Relaxed structures from a DFT study of Nb on Si's site at the threading edge (a-type) dislocation in SiC (P63mc)

They can include metastable forms and reference structures, such as a clean host or a free molecule. Learned potentials proposed many of the starting structures, and made any amorphous part.

The defect in the perfect supercell (C240NbSi239, net moment 1 μB), relaxed in r2SCAN:
480
Lattice="15.3883 -15.992 0 15.3883 15.992 0 0 0 10.0766" pbc="T T T"
Si 13.82 -13.277 0.001
Si 16.957 -13.277 0.001
Si 6.159 -5.333 -0.001
Si 24.618 -5.333 -0.001
Si 3.115 0.011 0.001
Si 6.174 0 -0.001
Si 24.603 0 -0.001
Si 27.663 0.011 0.001
Si 12.31 5.326 -0.001
Si 15.389 5.326 -0.001
Si 18.467 5.326 -0.001
Si 10.767 7.985 0
Si 13.847 7.986 0
Si 16.93 7.986 0
Si 20.011 7.985 0
Si 12.296 10.634 0.003
Si 15.389 10.641 0.002
Si 18.481 10.634 0.003
Si 13.818 13.265 0.008
Si 16.959 13.265 0.008
C 13.849 -13.32 1.89
C 16.928 -13.32 1.89
C 12.309 -10.652 1.886
C 15.389 -10.654 1.883
C 18.468 -10.652 1.886
C 7.696 -7.996 1.887
C 10.771 -7.991 1.887
C 13.85 -7.99 1.886
C 16.928 -7.99 1.886
C 20.006 -7.991 1.887
C 6.158 -5.333 1.888
C 9.234 -5.329 1.887
C 12.311 -5.327 1.887
C 15.389 -5.327 1.886
C 18.466 -5.327 1.887
C 21.543 -5.329 1.887
C 24.619 -5.333 1.888
C 4.62 -2.668 1.887
C 7.697 -2.665 1.887
C 10.773 -2.664 1.887
C 13.85 -2.663 1.887
C 16.927 -2.663 1.887
C 20.004 -2.664 1.887
C 23.081 -2.665 1.887
C 26.157 -2.669 1.887
C 3.083 0.001 1.889
C 6.162 -0.001 1.887
C 9.236 0 1.887
C 12.312 0 1.887
C 15.389 0.001 1.887
C 18.465 0 1.887
C 21.541 0 1.887
C 24.616 -0.001 1.887
C 27.694 0.001 1.889
C 4.618 2.668 1.885
C 7.695 2.665 1.887
C 10.772 2.664 1.887
C 13.85 2.664 1.888
C 16.927 2.664 1.888
C 20.005 2.664 1.887
C 23.082 2.665 1.887
C 26.159 2.668 1.885
C 6.156 5.333 1.887
C 9.232 5.329 1.888
C 12.31 5.328 1.888
C 15.389 5.328 1.888
C 18.467 5.328 1.888
C 21.545 5.329 1.888
C 24.622 5.333 1.887
C 7.693 7.996 1.887
C 10.769 7.991 1.889
C 13.849 7.991 1.889
C 16.929 7.991 1.889
C 20.008 7.991 1.889
C 12.305 10.651 1.891
C 15.389 10.654 1.89
C 18.472 10.651 1.891
C 13.843 13.315 1.896
C 16.935 13.315 1.896
C 15.389 15.974 1.973
Si 15.389 -14.22 2.522
Si 13.849 -11.54 2.516
Si 16.928 -11.54 2.516
Si 9.234 -8.883 2.518
Si 12.311 -8.877 2.518
Si 15.389 -8.878 2.516
Si 18.467 -8.877 2.518
Si 21.543 -8.883 2.518
Si 7.697 -6.219 2.519
Si 10.773 -6.215 2.518
Si 13.85 -6.214 2.518
Si 16.927 -6.214 2.518
Si 20.005 -6.215 2.518
Si 23.08 -6.219 2.519
Si 6.159 -3.556 2.519
Si 9.235 -3.553 2.518
Si 12.312 -3.551 2.518
Si 15.389 -3.551 2.518
Si 18.465 -3.551 2.518
Si 21.542 -3.553 2.518
Si 24.618 -3.556 2.519
Si 1.546 -0.893 2.535
Si 4.623 -0.89 2.517
Si 7.698 -0.889 2.519
Si 10.774 -0.888 2.518
Si 13.85 -0.887 2.518
Si 16.927 -0.887 2.518
Si 20.003 -0.888 2.518
Si 23.079 -0.889 2.519
Si 26.154 -0.89 2.517
Si 29.231 -0.892 2.535
Si 3.08 1.779 2.517
Si 6.157 1.777 2.517
Si 9.234 1.777 2.518
Si 12.311 1.777 2.519
Si 15.389 1.777 2.519
Si 18.466 1.777 2.519
Si 21.543 1.777 2.518
Si 24.621 1.777 2.517
Si 27.698 1.779 2.517
Si 4.617 4.446 2.517
Si 7.693 4.442 2.518
Si 10.771 4.441 2.519
Si 13.849 4.44 2.519
Si 16.928 4.44 2.519
Si 20.006 4.441 2.519
Si 23.084 4.442 2.518
Si 26.161 4.446 2.517
Si 9.23 7.105 2.519
Si 12.309 7.104 2.52
Si 15.389 7.104 2.52
Si 18.468 7.104 2.52
Si 21.547 7.105 2.519
Si 10.767 9.766 2.521
Si 13.848 9.767 2.521
Si 16.93 9.767 2.521
Si 20.01 9.766 2.521
Si 12.304 12.428 2.523
Si 15.389 12.43 2.522
Si 18.474 12.428 2.523
C 15.389 -14.213 4.426
C 13.85 -11.54 4.407
C 16.928 -11.54 4.407
C 9.235 -8.883 4.412
C 12.311 -8.878 4.412
C 15.389 -8.878 4.411
C 18.466 -8.878 4.412
C 21.542 -8.883 4.413
C 7.697 -6.22 4.413
C 10.773 -6.216 4.412
C 13.85 -6.214 4.412
C 16.927 -6.214 4.412
C 20.004 -6.216 4.412
C 23.08 -6.22 4.413
C 6.159 -3.556 4.413
C 9.235 -3.553 4.413
C 12.312 -3.551 4.412
C 15.389 -3.551 4.412
C 18.465 -3.551 4.412
C 21.542 -3.553 4.413
C 24.618 -3.556 4.413
C 1.548 -0.899 4.437
C 4.624 -0.893 4.409
C 7.698 -0.889 4.413
C 10.774 -0.888 4.413
C 13.85 -0.887 4.413
C 16.927 -0.887 4.413
C 20.003 -0.888 4.413
C 23.079 -0.889 4.413
C 26.153 -0.893 4.409
C 29.229 -0.898 4.437
C 3.079 1.776 4.411
C 6.156 1.777 4.412
C 9.233 1.777 4.413
C 12.311 1.777 4.413
C 15.389 1.777 4.413
C 18.466 1.777 4.413
C 21.544 1.777 4.413
C 24.622 1.777 4.412
C 27.699 1.776 4.411
C 4.616 4.444 4.412
C 7.693 4.442 4.413
C 10.771 4.441 4.413
C 13.849 4.441 4.414
C 16.928 4.441 4.414
C 20.006 4.441 4.413
C 23.084 4.442 4.413
C 26.161 4.444 4.412
C 9.23 7.105 4.413
C 12.309 7.105 4.414
C 15.389 7.105 4.415
C 18.468 7.105 4.414
C 21.547 7.105 4.413
C 10.767 9.768 4.415
C 13.848 9.769 4.416
C 16.929 9.769 4.416
C 20.01 9.768 4.415
C 12.303 12.429 4.415
C 15.389 12.433 4.417
C 18.474 12.429 4.415
Si 13.847 -13.316 5.028
Si 16.93 -13.316 5.028
Si 12.31 -10.654 5.034
Si 15.389 -10.654 5.034
Si 18.467 -10.654 5.034
Si 7.696 -7.996 5.037
Si 10.772 -7.992 5.036
Si 13.85 -7.99 5.035
Si 16.927 -7.99 5.035
Si 20.005 -7.992 5.036
Si 6.159 -5.333 5.038
Si 9.235 -5.329 5.037
Si 12.311 -5.327 5.036
Si 15.389 -5.327 5.036
Si 18.466 -5.327 5.036
Si 21.543 -5.329 5.037
Si 24.619 -5.333 5.038
Si 4.621 -2.669 5.037
Si 7.697 -2.666 5.037
Si 10.773 -2.664 5.037
Si 13.85 -2.663 5.037
Si 16.927 -2.663 5.037
Si 20.004 -2.664 5.037
Si 23.08 -2.666 5.037
Si 26.156 -2.669 5.037
Si 3.088 -0.004 5.034
Si 6.16 -0.001 5.035
Si 9.236 0 5.037
Si 12.312 0.001 5.037
Si 15.389 0.001 5.037
Si 18.465 0.001 5.037
Si 21.542 0 5.037
Si 24.617 -0.001 5.035
Si 27.689 -0.004 5.034
Si 4.617 2.666 5.036
Si 7.694 2.665 5.036
Si 10.772 2.665 5.037
Si 13.85 2.665 5.037
Si 16.928 2.665 5.037
Si 20.005 2.665 5.037
Si 23.083 2.665 5.036
Si 26.16 2.666 5.036
Si 6.155 5.332 5.036
Si 9.232 5.329 5.037
Si 12.31 5.328 5.037
Si 15.389 5.328 5.038
Si 18.467 5.328 5.037
Si 21.546 5.329 5.037
Si 24.623 5.332 5.036
Si 7.693 7.996 5.037
Si 10.769 7.992 5.038
Si 13.849 7.992 5.039
Si 16.928 7.992 5.039
Si 20.008 7.992 5.038
Si 12.306 10.654 5.038
Si 15.389 10.656 5.04
Si 18.471 10.654 5.038
Si 13.842 13.315 5.038
Si 16.935 13.315 5.038
Si 15.389 15.987 5.054
C 13.844 -13.304 6.908
C 16.933 -13.304 6.909
C 12.308 -10.65 6.922
C 15.389 -10.652 6.923
C 18.469 -10.65 6.922
C 7.695 -7.996 6.926
C 10.771 -7.99 6.924
C 13.85 -7.989 6.924
C 16.928 -7.989 6.924
C 20.006 -7.99 6.924
C 6.158 -5.332 6.926
C 9.234 -5.328 6.925
C 12.311 -5.327 6.925
C 15.389 -5.326 6.925
C 18.466 -5.327 6.925
C 21.543 -5.328 6.925
C 24.619 -5.333 6.926
C 4.619 -2.668 6.927
C 7.696 -2.665 6.926
C 10.773 -2.664 6.925
C 13.85 -2.663 6.925
C 16.927 -2.663 6.925
C 20.004 -2.664 6.925
C 23.081 -2.665 6.926
C 26.158 -2.668 6.927
C 3.096 -0.004 6.914
C 6.162 -0.001 6.924
C 9.237 0 6.925
C 12.312 0 6.925
C 15.389 0.001 6.925
C 18.465 0 6.925
C 21.541 0 6.925
C 24.615 -0.001 6.923
C 27.681 -0.004 6.914
C 4.619 2.668 6.926
C 7.695 2.665 6.925
C 10.772 2.664 6.926
C 13.85 2.664 6.926
C 16.927 2.664 6.926
C 20.005 2.664 6.926
C 23.082 2.665 6.925
C 26.159 2.668 6.926
C 6.156 5.333 6.925
C 9.232 5.329 6.925
C 12.31 5.328 6.926
C 15.389 5.328 6.926
C 18.467 5.328 6.926
C 21.545 5.329 6.925
C 24.621 5.333 6.925
C 7.693 7.996 6.926
C 10.769 7.991 6.926
C 13.848 7.991 6.927
C 16.929 7.991 6.927
C 20.008 7.991 6.926
C 12.306 10.651 6.926
C 15.389 10.654 6.931
C 18.472 10.651 6.926
C 13.839 13.309 6.921
C 16.938 13.309 6.921
C 0 0.002 6.989
Si 1.588 0.921 7.534
Si 29.19 0.921 7.534
Si 15.389 14.162 7.542
Si 12.305 -12.423 7.555
Si 15.389 -12.429 7.551
Si 18.472 -12.423 7.555
Si 10.769 -9.765 7.555
Si 13.848 -9.765 7.554
Si 16.929 -9.765 7.554
Si 20.008 -9.765 7.555
Si 9.233 -7.104 7.556
Si 12.31 -7.103 7.556
Si 15.389 -7.102 7.555
Si 18.467 -7.103 7.556
Si 21.545 -7.104 7.556
Si 4.619 -4.446 7.558
Si 7.695 -4.442 7.557
Si 10.772 -4.44 7.556
Si 13.85 -4.439 7.556
Si 16.927 -4.439 7.556
Si 20.005 -4.44 7.556
Si 23.082 -4.442 7.557
Si 26.158 -4.446 7.558
Si 3.08 -1.779 7.555
Si 6.158 -1.777 7.556
Si 9.235 -1.776 7.556
Si 12.312 -1.776 7.556
Si 15.389 -1.776 7.556
Si 18.466 -1.776 7.556
Si 21.542 -1.776 7.556
Si 24.619 -1.777 7.556
Si 27.697 -1.779 7.555
Si 4.629 0.89 7.557
Si 7.7 0.888 7.556
Si 10.774 0.888 7.557
Si 13.85 0.888 7.557
Si 16.927 0.888 7.557
Si 20.003 0.888 7.557
Si 23.078 0.888 7.556
Si 26.149 0.89 7.557
Si 6.158 3.557 7.556
Si 9.234 3.553 7.557
Si 12.311 3.552 7.557
Si 15.389 3.552 7.557
Si 18.466 3.552 7.557
Si 21.543 3.553 7.557
Si 24.619 3.556 7.556
Si 7.695 6.22 7.556
Si 10.77 6.215 7.557
Si 13.849 6.214 7.558
Si 16.928 6.214 7.558
Si 20.007 6.215 7.557
Si 23.083 6.22 7.556
Si 9.232 8.883 7.557
Si 12.307 8.875 7.558
Si 15.389 8.876 7.559
Si 18.47 8.875 7.558
Si 21.545 8.882 7.557
Si 13.843 11.533 7.562
Si 16.934 11.533 7.562
C 12.288 -12.396 9.449
C 15.388 -12.426 9.448
C 18.489 -12.396 9.45
C 10.763 -9.756 9.45
C 13.847 -9.761 9.449
C 16.93 -9.762 9.449
C 20.015 -9.756 9.45
C 15.389 -7.101 9.45
C 1.7 1.005 9.388
C 29.077 1.005 9.388
C 15.388 13.982 9.407
C 9.23 -7.101 9.451
C 12.309 -7.101 9.45
C 18.468 -7.101 9.45
C 21.547 -7.101 9.451
C 4.619 -4.447 9.453
C 7.695 -4.441 9.451
C 10.772 -4.44 9.451
C 13.85 -4.439 9.451
C 16.927 -4.439 9.451
C 20.005 -4.44 9.451
C 23.082 -4.441 9.451
C 26.158 -4.447 9.453
C 3.076 -1.776 9.452
C 6.159 -1.777 9.451
C 9.235 -1.776 9.451
C 12.312 -1.776 9.451
C 15.389 -1.776 9.451
C 18.465 -1.776 9.451
C 21.542 -1.776 9.451
C 24.618 -1.777 9.451
C 27.701 -1.776 9.452
C 4.651 0.892 9.451
C 7.707 0.889 9.45
C 10.777 0.888 9.451
C 13.851 0.888 9.451
C 16.926 0.888 9.451
C 20.001 0.888 9.451
C 23.07 0.889 9.45
C 26.126 0.892 9.451
C 6.163 3.559 9.45
C 9.235 3.552 9.451
C 12.312 3.551 9.451
C 15.389 3.551 9.452
C 18.466 3.551 9.451
C 21.542 3.552 9.451
C 24.614 3.559 9.45
C 7.697 6.221 9.451
C 10.77 6.212 9.452
C 13.849 6.212 9.452
C 16.928 6.212 9.452
C 20.007 6.212 9.452
C 23.08 6.221 9.451
C 9.233 8.883 9.452
C 12.303 8.865 9.453
C 15.389 8.869 9.453
C 18.474 8.865 9.453
C 21.544 8.883 9.452
C 13.828 11.501 9.456
C 16.949 11.501 9.456
Nb 15.389 15.948 9.925
Si 12.3 -10.636 10.074
Si 15.389 -10.648 10.071
Si 18.478 -10.636 10.074
Si 7.695 -7.995 10.075
Si 10.768 -7.986 10.075
Si 13.849 -7.987 10.074
Si 16.928 -7.987 10.074
Si 20.009 -7.986 10.075
Si 9.233 -5.327 10.075
Si 12.311 -5.326 10.075
Si 15.389 -5.326 10.074
Si 18.466 -5.326 10.075
Si 21.544 -5.327 10.075
Si 4.622 -2.668 10.075
Si 7.697 -2.666 10.075
Si 10.773 -2.664 10.075
Si 13.85 -2.663 10.075
Si 16.927 -2.663 10.075
Si 20.004 -2.664 10.075
Si 23.08 -2.666 10.075
Si 26.155 -2.668 10.075
Si 9.24 0 10.075
Si 12.313 0 10.075
Si 15.389 0 10.075
Si 18.464 0 10.075
Si 21.537 0 10.075
Si 4.625 2.674 10.073
Si 7.698 2.666 10.075
Si 10.773 2.664 10.075
Si 13.85 2.663 10.075
Si 16.927 2.663 10.075
Si 20.004 2.664 10.075
Si 23.079 2.666 10.075
Si 26.153 2.674 10.073
Si 6.158 5.336 10.074
Si 9.232 5.328 10.075
Si 21.545 5.328 10.075
Si 24.619 5.336 10.074
Si 7.694 7.997 10.075

The defect in the perfect supercell (C240NbSi239, net moment 1 μB), relaxed in r2SCAN:
480
Lattice="15.3883 -15.992 0 15.3883 15.992 0 0 0 10.0766" pbc="T T T"
Si 16.923 -13.294 0.04
Si 12.309 -10.658 0
Si 15.384 -10.648 0
Si 18.47 -10.648 0.001
Si 13.847 -7.989 0
Si 16.927 -7.988 -0.001
Si 20.007 -7.989 0
Si 3.091 0.002 0.026
Si 30.754 0.002 0.032
Si 26.158 2.666 -0.001
Si 6.157 5.334 0
Si 24.621 5.33 -0.001
C 13.849 -13.326 1.889
C 16.927 -13.307 1.919
C 12.311 -10.66 1.889
C 15.386 -10.652 1.889
C 18.469 -10.651 1.889
C 7.696 -7.999 1.887
C 10.772 -7.995 1.887
C 13.848 -7.99 1.888
C 16.927 -7.99 1.888
C 20.006 -7.99 1.888
C 6.158 -5.336 1.886
C 9.234 -5.332 1.886
C 12.31 -5.328 1.887
C 15.388 -5.326 1.887
C 18.466 -5.326 1.887
C 21.544 -5.328 1.887
C 24.62 -5.332 1.887
C 4.621 -2.675 1.881
C 7.697 -2.668 1.885
C 10.773 -2.665 1.886
C 13.85 -2.663 1.886
C 16.927 -2.663 1.887
C 20.004 -2.663 1.887
C 23.081 -2.665 1.886
C 26.157 -2.668 1.886
C 3.093 -0.01 1.912
C 6.163 -0.001 1.881
C 9.237 0 1.885
C 12.312 0.001 1.886
C 15.389 0.001 1.887
C 18.465 0.001 1.887
C 21.542 0.001 1.887
C 24.617 0 1.886
C 27.691 -0.002 1.884
C 30.76 -0.011 1.914
C 4.617 2.666 1.888
C 7.695 2.665 1.887
C 10.772 2.665 1.887
C 13.85 2.665 1.887
C 16.927 2.666 1.887
C 20.005 2.665 1.887
C 23.082 2.665 1.887
C 26.16 2.665 1.888
C 6.155 5.332 1.889
C 9.232 5.33 1.887
C 12.31 5.329 1.887
C 15.388 5.329 1.887
C 18.466 5.33 1.887
C 21.544 5.329 1.887
C 24.622 5.33 1.888
C 7.694 7.997 1.887
C 10.77 7.993 1.887
C 13.849 7.993 1.887
C 16.927 7.994 1.887
C 20.006 7.993 1.887
C 12.307 10.656 1.887
C 15.387 10.658 1.887
C 18.467 10.658 1.887
C 13.844 13.317 1.884
C 16.927 13.323 1.886
Si 15.386 -14.214 2.526
Si 13.85 -11.547 2.52
Si 16.928 -11.529 2.526
Si 9.234 -8.886 2.518
Si 12.311 -8.882 2.519
Si 15.387 -8.876 2.519
Si 18.468 -8.875 2.52
Si 21.543 -8.882 2.519
Si 7.697 -6.222 2.517
Si 10.773 -6.219 2.518
Si 13.849 -6.214 2.518
Si 16.927 -6.213 2.518
Si 20.005 -6.214 2.519
Si 23.081 -6.219 2.518
Si 6.16 -3.56 2.515
Si 9.236 -3.555 2.517
Si 12.312 -3.552 2.518
Si 15.389 -3.55 2.518
Si 18.466 -3.55 2.518
Si 21.543 -3.552 2.518
Si 24.618 -3.555 2.517
Si 1.539 -0.895 2.522
Si 4.634 -0.901 2.514
Si 7.7 -0.89 2.515
Si 10.774 -0.888 2.517
Si 13.851 -0.887 2.518
Si 16.927 -0.886 2.518
Si 20.004 -0.887 2.518
Si 23.079 -0.888 2.518
Si 26.154 -0.891 2.517
Si 29.22 -0.902 2.518
Si 3.081 1.778 2.524
Si 6.156 1.775 2.517
Si 9.234 1.777 2.518
Si 12.311 1.777 2.518
Si 15.389 1.778 2.518
Si 18.466 1.778 2.518
Si 21.543 1.777 2.518
Si 24.62 1.776 2.518
Si 27.698 1.775 2.518
Si 4.616 4.445 2.52
Si 7.694 4.442 2.519
Si 10.771 4.442 2.518
Si 13.849 4.442 2.518
Si 16.927 4.442 2.518
Si 20.005 4.442 2.518
Si 23.083 4.442 2.518
Si 26.161 4.442 2.519
Si 9.231 7.106 2.518
Si 12.31 7.106 2.518
Si 15.388 7.106 2.518
Si 18.466 7.106 2.518
Si 21.545 7.106 2.518
Si 10.769 9.769 2.518
Si 13.848 9.77 2.518
Si 16.927 9.77 2.518
Si 20.006 9.77 2.518
Si 12.305 12.431 2.517
Si 15.386 12.434 2.518
Si 18.468 12.435 2.517
C 15.388 -14.215 4.422
C 13.852 -11.548 4.416
C 16.928 -11.524 4.41
C 9.235 -8.886 4.413
C 12.312 -8.883 4.414
C 15.387 -8.874 4.413
C 18.468 -8.873 4.413
C 21.543 -8.882 4.414
C 7.699 -6.224 4.411
C 10.774 -6.219 4.412
C 13.849 -6.213 4.412
C 16.927 -6.212 4.413
C 20.005 -6.213 4.413
C 23.08 -6.219 4.413
C 6.163 -3.563 4.409
C 9.238 -3.556 4.411
C 12.312 -3.551 4.412
C 21.542 -3.551 4.412
C 24.616 -3.556 4.412
C 15.389 -3.55 4.412
C 18.465 -3.55 4.412
C 1.538 -0.894 4.414
C 4.644 -0.908 4.392
C 7.704 -0.892 4.409
C 10.776 -0.888 4.411
C 13.851 -0.887 4.412
C 16.927 -0.886 4.412
C 20.003 -0.887 4.412
C 23.078 -0.888 4.412
C 26.151 -0.892 4.411
C 29.212 -0.908 4.398
C 3.079 1.777 4.419
C 6.155 1.774 4.413
C 9.234 1.776 4.412
C 12.311 1.777 4.412
C 15.389 1.778 4.412
C 18.466 1.778 4.412
C 21.543 1.777 4.413
C 24.621 1.776 4.413
C 27.699 1.774 4.415
C 4.615 4.445 4.416
C 7.693 4.442 4.413
C 10.771 4.442 4.413
C 13.849 4.442 4.413
C 16.927 4.442 4.413
C 20.005 4.442 4.413
C 23.083 4.442 4.413
C 26.162 4.441 4.414
C 9.231 7.106 4.413
C 12.309 7.106 4.413
C 15.388 7.106 4.413
C 18.466 7.106 4.412
C 21.545 7.106 4.412
C 10.767 9.768 4.412
C 13.847 9.769 4.413
C 16.927 9.77 4.412
C 20.007 9.77 4.412
C 12.302 12.429 4.411
C 15.386 12.434 4.413
C 18.468 12.435 4.412
Si 13.849 -13.326 5.042
Si 16.927 -13.302 5.023
Si 12.311 -10.66 5.038
Si 15.386 -10.647 5.04
Si 18.47 -10.646 5.04
Si 7.697 -8 5.036
Si 10.773 -7.996 5.037
Si 13.848 -7.988 5.037
Si 16.927 -7.987 5.037
Si 20.007 -7.988 5.038
Si 6.16 -5.338 5.035
Si 9.236 -5.333 5.036
Si 12.311 -5.327 5.036
Si 15.388 -5.325 5.037
Si 18.466 -5.325 5.037
Si 21.543 -5.327 5.037
Si 24.619 -5.333 5.036
Si 4.627 -2.678 5.033
Si 7.7 -2.669 5.034
Si 10.774 -2.665 5.035
Si 13.85 -2.663 5.036
Si 16.927 -2.662 5.036
Si 20.004 -2.663 5.036
Si 23.08 -2.665 5.036
Si 26.154 -2.67 5.035
Si 3.108 -0.02 5
Si 6.167 -0.006 5.033
Si 9.239 -0.001 5.035
Si 12.313 0.001 5.036
Si 15.389 0.002 5.036
Si 18.465 0.002 5.036
Si 21.541 0.001 5.036
Si 24.616 -0.001 5.036
Si 27.688 -0.006 5.035
Si 30.749 -0.018 5.009
Si 4.617 2.667 5.04
Si 7.695 2.664 5.036
Si 10.772 2.665 5.036
Si 13.85 2.666 5.036
Si 16.927 2.666 5.036
Si 20.005 2.666 5.037
Si 23.082 2.665 5.037
Si 26.16 2.664 5.037
Si 6.155 5.333 5.038
Si 9.232 5.329 5.037
Si 12.31 5.329 5.037
Si 15.388 5.329 5.037
Si 18.466 5.33 5.037
Si 21.544 5.329 5.037
Si 24.623 5.329 5.037
Si 7.693 7.996 5.037
Si 10.769 7.992 5.037
Si 13.848 7.993 5.037
Si 16.927 7.993 5.036
Si 20.006 7.993 5.036
Si 12.305 10.653 5.036
Si 15.387 10.657 5.037
Si 18.467 10.657 5.036
Si 13.839 13.313 5.036
Si 16.927 13.321 5.039
C 13.85 -13.326 6.93
C 16.933 -13.162 6.893
C 12.31 -10.658 6.927
C 15.374 -10.624 6.929
C 18.483 -10.62 6.929
C 7.697 -8.001 6.925
C 10.772 -7.995 6.926
C 13.844 -7.981 6.926
C 16.927 -7.982 6.926
C 20.012 -7.98 6.926
C 6.164 -5.345 6.924
C 9.236 -5.333 6.924
C 12.31 -5.325 6.925
C 15.388 -5.324 6.925
C 18.466 -5.324 6.925
C 21.545 -5.325 6.925
C 24.618 -5.333 6.925
C 4.638 -2.7 6.922
C 7.702 -2.671 6.923
C 10.774 -2.664 6.924
C 13.85 -2.662 6.925
C 16.927 -2.662 6.925
C 20.004 -2.662 6.925
C 23.08 -2.664 6.925
C 26.152 -2.671 6.924
C 3.214 -0.092 6.857
C 30.645 -0.096 6.87
C 6.186 -0.005 6.922
C 9.244 -0.001 6.924
C 12.315 0.001 6.924
C 15.389 0.001 6.925
C 18.465 0.001 6.925
C 21.54 0.001 6.925
C 24.61 -0.001 6.925
C 27.669 -0.006 6.924
C 4.619 2.667 6.93
C 7.698 2.666 6.925
C 10.774 2.665 6.925
C 13.85 2.665 6.925
C 16.927 2.665 6.925
C 20.004 2.665 6.925
C 23.081 2.665 6.926
C 26.158 2.665 6.926
C 6.158 5.335 6.927
C 9.233 5.33 6.925
C 12.31 5.329 6.925
C 15.388 5.329 6.925
C 18.466 5.329 6.925
C 21.544 5.329 6.925
C 24.622 5.329 6.926
C 7.694 7.997 6.926
C 10.769 7.99 6.925
C 13.848 7.991 6.925
C 16.927 7.991 6.925
C 20.006 7.991 6.925
C 12.301 10.646 6.925
C 15.386 10.652 6.926
C 18.468 10.652 6.925
C 13.826 13.288 6.925
C 16.927 13.316 6.93
Si 12.307 -12.436 7.559
Si 15.373 -12.394 7.556
Si 18.486 -12.389 7.558
Si 10.77 -9.772 7.557
Si 13.84 -9.752 7.559
Si 16.928 -9.755 7.559
Si 20.016 -9.751 7.559
Si 9.234 -7.109 7.556
Si 12.307 -7.1 7.557
Si 15.386 -7.099 7.557
Si 18.468 -7.098 7.557
Si 21.548 -7.099 7.557
Si 4.626 -4.464 7.555
Si 7.697 -4.447 7.555
Si 10.772 -4.44 7.556
Si 13.849 -4.438 7.556
Si 16.927 -4.437 7.556
Si 20.005 -4.438 7.556
Si 23.082 -4.44 7.556
Si 26.156 -4.448 7.556
Si 3.107 -1.816 7.555
Si 6.165 -1.785 7.553
Si 9.237 -1.778 7.555
Si 12.312 -1.775 7.556
Si 15.389 -1.774 7.556
Si 18.465 -1.775 7.556
Si 21.542 -1.775 7.556
Si 24.617 -1.778 7.556
Si 27.689 -1.787 7.555
Nb 1.544 0.88 7.57
Si 4.652 0.879 7.551
Si 7.71 0.888 7.555
Si 10.778 0.889 7.556
Si 13.852 0.889 7.556
Si 16.927 0.889 7.556
Si 20.003 0.889 7.556
Si 23.076 0.888 7.556
Si 26.144 0.887 7.556
Si 29.204 0.878 7.552
Si 6.16 3.557 7.558
Si 9.235 3.554 7.556
Si 12.312 3.553 7.556
Si 15.389 3.553 7.556
Si 18.466 3.553 7.556
Si 21.543 3.553 7.556
Si 24.62 3.554 7.557
Si 7.696 6.221 7.557
Si 10.771 6.216 7.556
Si 13.849 6.216 7.556
Si 16.927 6.216 7.556
Si 20.005 6.216 7.556
Si 23.083 6.216 7.556
Si 9.233 8.883 7.556
Si 12.306 8.875 7.556
Si 15.388 8.878 7.556
Si 18.466 8.878 7.556
Si 21.548 8.876 7.556
Si 13.838 11.526 7.556
Si 16.927 11.539 7.557
Si 15.357 14.171 7.557
C 4.618 -4.449 9.449
C 7.695 -4.444 9.45
C 6.157 -1.779 9.448
C 9.234 -1.777 9.45
C 27.696 -1.78 9.45
C 4.619 0.889 9.449
C 7.699 0.89 9.449
C 12.308 -12.435 9.453
C 15.385 -12.424 9.456
C 18.467 -12.425 9.457
C 10.77 -9.771 9.452
C 13.844 -9.763 9.453
C 16.927 -9.764 9.453
C 20.01 -9.763 9.453
C 9.233 -7.108 9.451
C 12.308 -7.103 9.451
C 15.387 -7.102 9.452
C 18.467 -7.102 9.452
C 21.546 -7.103 9.452
C 10.771 -4.44 9.45
C 13.849 -4.439 9.451
C 16.927 -4.439 9.451
C 20.005 -4.439 9.451
C 23.083 -4.441 9.451
C 26.159 -4.445 9.45
C 3.079 -1.775 9.452
C 12.311 -1.776 9.45
C 15.388 -1.775 9.451
C 18.466 -1.775 9.451
C 21.543 -1.776 9.451
C 24.62 -1.777 9.45
C 10.774 0.889 9.45
C 13.85 0.889 9.45
C 16.927 0.889 9.451
C 20.004 0.889 9.451
C 23.079 0.889 9.451
C 26.154 0.889 9.45
C 29.23 0.889 9.45
C 6.157 3.557 9.452
C 9.234 3.554 9.451
C 12.311 3.553 9.451
C 15.389 3.553 9.451
C 18.466 3.553 9.451
C 21.543 3.553 9.451
C 24.62 3.554 9.452
C 7.696 6.221 9.452
C 10.772 6.217 9.451
C 13.849 6.217 9.451
C 16.927 6.217 9.451
C 20.005 6.217 9.451
C 23.082 6.217 9.451
C 9.233 8.884 9.451
C 12.309 8.88 9.451
C 15.388 8.88 9.451
C 18.466 8.88 9.451
C 21.545 8.88 9.45
C 13.847 11.542 9.45
C 16.927 11.546 9.451
C 15.383 14.215 9.455
C 1.532 0.906 9.626
Si 13.848 -13.323 10.075
Si 7.695 -7.998 10.075
Si 10.771 -7.994 10.075
Si 6.157 -5.335 10.074
Si 9.234 -5.331 10.074
Si 12.31 -5.327 10.075
Si 15.388 -5.326 10.075
Si 18.466 -5.326 10.075
Si 21.544 -5.327 10.075
Si 24.62 -5.331 10.075
Si 4.62 -2.671 10.072
Si 7.696 -2.667 10.073
Si 10.773 -2.664 10.074
Si 13.85 -2.663 10.074
Si 16.927 -2.663 10.075
Si 20.004 -2.663 10.075
Si 23.081 -2.664 10.075
Si 26.157 -2.668 10.074
Si 6.161 -0.001 10.071
Si 9.236 0 10.074
Si 12.312 0.001 10.074
Si 15.389 0.001 10.075
Si 18.465 0.001 10.075
Si 21.542 0.001 10.075
Si 24.617 0 10.075
Si 27.691 -0.002 10.073
Si 4.617 2.67 10.075
Si 7.696 2.666 10.075
Si 10.773 2.665 10.075
Si 13.85 2.665 10.075
Si 16.927 2.665 10.075
Si 20.004 2.665 10.075
Si 23.081 2.665 10.075
Si 9.233 5.33 10.075
Si 12.311 5.329 10.075
Si 15.388 5.329 10.075
Si 18.466 5.329 10.075
Si 21.544 5.329 10.075
Si 7.695 7.997 10.075
Si 10.771 7.993 10.075
Si 13.849 7.993 10.075
Si 16.927 7.993 10.075
Si 20.005 7.993 10.075
Si 12.308 10.656 10.075
Si 15.387 10.657 10.075
Si 18.466 10.657 10.075
Si 13.845 13.319 10.074
Si 16.926 13.325 10.073
